Calculated properties

The N interstitial in monoclinic HfO$_{2}$ (No. 14) (net charge +3 e) was studied in DFT-r2SCAN, where its Bader charge of O (one atom 2.9 Å from the defect's centre) equals -1.34 e, its Bader charge of Hf (one atom 2.9 Å from the defect's centre) equals 2.64 e, its Bader charge of Hf (one atom 3.0 Å from the defect's centre) equals 2.62 e, its Bader charge of O (mean over 2 atoms 3.1 Å from the defect's centre) equals -1.33 e, its Bader charge of O (one atom 3.2 Å from the defect's centre) equals -1.34 e and its Bader charge of Hf (mean over 2 atoms 3.3 Å from the defect's centre) equals 2.65 e.

Within DFT-HSE06, the Si_Hf substitutional defect in the Mo(110)/m-HfO$_{2}$(010)/Mo(110) heterostructure (d = 2.9 Å from the electrode's outermost plane, interface 1, 1 Mo + 5 O coordination, 9.4×10¹³ cm^-2) (remark: one site in one model; includes another atom's leaving its site) is found to have a number of Bader electrons that the electrode gains from the defect of -0.84 and a Bader charge of the Si atom of 1.98 e.

Within optB88-vdW//rev-vdW-DF2, the reaction SiI3OCH3* → CH3O* + SiI3* on Si-terminated NbSi2(10-12) (remark: not checked against measurements) is found to have a reaction energy (each species adsorbed separately) of -1.21 eV.

wurtzite AlN containing 4.17 at.% indium relative to total cations (zero stress, one Al$_{46}$In$_{2}$N$_{48}$ special quasirandom structure (SQS)) was studied in DFT-HSE06, where its longitudinal sound speed along c at open circuit equals 10.71 km/s.